Calculated properties

We ran PBEsol on a N substitutional on O (NO) (site 1 of 3) in SrNb2O6 (C2/m, monoclinic) (substitution level 1/18) and found that its M_tot per cell is 1 Bohr magnetons and its maximum site-projected spin moment is 0.464 Bohr magnetons.
When a neutral missing Zn atom (VZn) (site 3 of 8) in ordered ZnS0.625Se0.125Te0.25 (P3m1, trigonal) (cell size N_atoms = 48) is calculated with optB86b-vdW (remark: doubtful), the M_tot per cell is 0.257 Bohr magnetons and the maximum site-projected spin moment is 0.044 Bohr magnetons.
We ran PBEsol on a neutral P vacancy (site 2 of 7) in In7AlP7As (Pm) (32-atom cell) (remark: doubtful) and found that its M_tot per cell is 0.345 Bohr magnetons and its maximum site-projected spin moment is 0.029 Bohr magnetons.
When a Sn substitutional on Bi (SnBi) in Cs2Sr2AsBi (P4mm, tetragonal) (substitution level 1/4) is calculated with PBEsol, the M_tot per cell is 1 Bohr magnetons and the maximum site-projected spin moment is 0.394 Bohr magnetons.
When a neutral Mg-on-In antisite defect (MgIn) (6-fold site) in ordered Mg0.5Cd0.5In2O4 (R3m, rhombohedral) (cell size N_atoms = 28) is calculated with PBEsol, the M_tot per cell is 1 Bohr magnetons and the maximum site-projected spin moment is 0.166 Bohr magnetons.
We ran r²SCAN on neutral interstitial Cu (Cu(i)) in ScAgP2O7 (C2, monoclinic) (cell size N_atoms = 33) (remark: doubtful) and found that its M_tot per cell is 0.333 Bohr magnetons and its maximum site-projected spin moment is 0.058 Bohr magnetons.
We ran r²SCAN+D3(BJ) on a Sn substitutional on Bi (SnBi) (site 2 of 2) in CaBi2ZrO6 (R3, rhombohedral) (substitution level 1/8) and found that its M_tot per cell is 1 Bohr magnetons and its maximum site-projected spin moment is 0.199 Bohr magnetons.
We ran LDA on a neutral native K interstitial (K(i)) in KNaTeBr6 (P312, trigonal) (cell size N_atoms = 27) (remark: doubtful) and found that its M_tot per cell is 0.266 Bohr magnetons and its maximum site-projected spin moment is 0.041 Bohr magnetons.
We ran PBEsol on Sr substituting for Zr in Ruddlesden-Popper Ba2ZrO4 (I4/mmm) (1 in 5) and found that its M_tot per cell is 0.001 Bohr magnetons and its maximum site-projected spin moment is 0.392 Bohr magnetons.
We ran LDA on a neutral missing Mg atom (VMg) in ordered Rb0.5K0.5MgBi (P4mm, tetragonal) (cell size N_atoms = 24) (remark: doubtful) and found that its M_tot per cell is 0.222 Bohr magnetons and its maximum site-projected spin moment is 0.061 Bohr magnetons.
When a Fe substitutional on Zn (FeZn) in hexagonal ZnTe (P63mc, hexagonal) (x_Fe = 12.5%) is calculated with PBEsol, the M_tot per cell is 4 Bohr magnetons and the maximum site-projected spin moment is 3.179 Bohr magnetons.
We ran LDA on a Sb substitutional on Te (SbTe) in Sc2Se2Te (Immm, orthorhombic) (substitution level 1/9) (remark: doubtful: the moment doesn't fit the electron count, so bands are partly filled on this k-mesh) and found that its M_tot per cell is 0.750 Bohr magnetons and its maximum site-projected spin moment is 0.226 Bohr magnetons.
We ran PBEsol on a neutral As vacancy in YZnAsO (R-3m) (32-atom cell) (remark: doubtful: the moment doesn't fit the electron count, so bands are partly filled on this k-mesh) and found that its M_tot per cell is 0.555 Bohr magnetons and its maximum site-projected spin moment is 0.046 Bohr magnetons.
When a H substitutional on O (H(O)) (5-fold site) in palmierite-type Ba3V2O8 (substitution level 1/16) is calculated with PBEsol, the M_tot per cell is 1 Bohr magnetons and the maximum site-projected spin moment is 0.580 Bohr magnetons.
We ran LDA on a neutral missing Lu atom (VLu) in RbLuO2 (P63/mmc, hexagonal) (cell size N_atoms = 32) and found that its M_tot per cell is 2.948 Bohr magnetons and its maximum site-projected spin moment is 0.351 Bohr magnetons.
When a neutral Ag interstitial in LiCa2AgCl6 (R3) (30-atom cell) is calculated with WC (remark: doubtful), the M_tot per cell is 0.004 Bohr magnetons and the maximum site-projected spin moment is 0.001 Bohr magnetons.
We ran r²SCAN+D3(BJ) on a Sc substitutional on Sn (ScSn) (site 2 of 2) in SnS2 (R-3m, rhombohedral) (substitution level 1/12) (remark: doubtful: the moment doesn't fit the electron count, so bands are partly filled on this k-mesh) and found that its M_tot per cell is 0.858 Bohr magnetons and its maximum site-projected spin moment is 0.097 Bohr magnetons.
We ran HSEsol on a Co substitutional on Cu (CoCu) in Cu2GeTe3 (Cm, monoclinic) (substitution level 1/10) and found that its M_tot per cell is 1.998 Bohr magnetons and its maximum site-projected spin moment is 2.013 Bohr magnetons.
When a Na substitutional on Rb (NaRb) in Rb2MnSe2 (Ibam, orthorhombic) (substitution level 1/12) is calculated with PBEsol (remark: not the ground state), the M_tot per cell is 30 Bohr magnetons and the maximum site-projected spin moment is 4.231 Bohr magnetons.
When a Te substitutional on I (TeI) (5-fold site) in KSnFI2 (P21/m, monoclinic) (substitution level 1/12) is calculated with r²SCAN+D3(BJ), the M_tot per cell is 1 Bohr magnetons and the maximum site-projected spin moment is 0.264 Bohr magnetons.
We ran r²SCAN+D4 on a neutral missing H atom (VH) (site 2 of 3) in ordered Rb0.8K0.2H (R-3m, rhombohedral) (cell size N_atoms = 40) and found that its M_tot per cell is 1 Bohr magnetons and its maximum site-projected spin moment is 0.020 Bohr magnetons.
When a Cu substitutional on Ni (CuNi) in CaNi2O5 (Cmcm, orthorhombic) (x_Cu = 25%) is calculated with MS-B86bl (remark: not the ground state; doubtful), the M_tot per cell is 5.674 Bohr magnetons.
We ran r²SCAN+D3(BJ)-ATM on a Mo substitutional on Ta (MoTa) in M-YTaO4 (x_Mo = 12.5%) and found that its M_tot per cell is 1 Bohr magnetons and its maximum site-projected spin moment is 0.546 Bohr magnetons.
We ran LDA on a Ga substitutional on Ge (GaGe) in willemite-type Zn2GeO4 (substitution level 1/6) and found that its M_tot per cell is 0.994 Bohr magnetons and its maximum site-projected spin moment is 0.188 Bohr magnetons.
We ran r²SCAN on a neutral missing Sn atom (VSn) in Cu2ZnSnO4 (C2/m, monoclinic) (cell size N_atoms = 32) (remark: doubtful) and found that its M_tot per cell is 4 Bohr magnetons.
We ran SCAN0 on a neutral Mn vacancy in Ba3Mn2WO9 (P-3m1) (30-atom cell) and found that its M_tot per cell is 9 Bohr magnetons and its maximum site-projected spin moment is 3.008 Bohr magnetons.
We ran HSE06+D3(BJ) on a Sb substitutional on Te (SbTe) in PuNTe (P4/nmm, tetragonal) (x_Sb = 25%) and found that its M_tot per cell is 16.69 Bohr magnetons and its maximum site-projected spin moment is 3.983 Bohr magnetons.
We ran r²SCAN on a Se substitutional on Cu (SeCu) in delafossite ScCuO2 (R-3m, rhombohedral) (substitution level 1/7) and found that its M_tot per cell is 1 Bohr magnetons and its maximum site-projected spin moment is 0.181 Bohr magnetons.
We ran PBEsol on a P substitutional on O (PO) (next to 3 Ca and 3 Mg) in Ca2MgO3 (P-3m1, trigonal) (substitution level 1/12) and found that its M_tot per cell is 1 Bohr magnetons and its maximum site-projected spin moment is 0.394 Bohr magnetons.
When an As substitutional on O (AsO) (next to 2 Ge and 1 Si) in ordered Ge0.5Si0.5O2 (Cmmm, orthorhombic) (substitution level 1/32) is calculated with LDA, the M_tot per cell is 1 Bohr magnetons and the maximum site-projected spin moment is 0.315 Bohr magnetons.
When a neutral Al-on-As antisite defect (AlAs) (site 4 of 7) in ordered AlAs0.875Sb0.125 (Cm, monoclinic) (cell size N_atoms = 32) is calculated with PBEsol+D3(BJ) (remark: doubtful: the moment doesn't fit the electron count, so bands are partly filled on this k-mesh), the M_tot per cell is 1 Bohr magnetons and the maximum site-projected spin moment is 0.075 Bohr magnetons.
When Ge substituting for P in SrHfP2O8 (C2/m) (1 in 6) is calculated with PBEsol, the M_tot per cell is 1 Bohr magnetons and the maximum site-projected spin moment is 0.475 Bohr magnetons.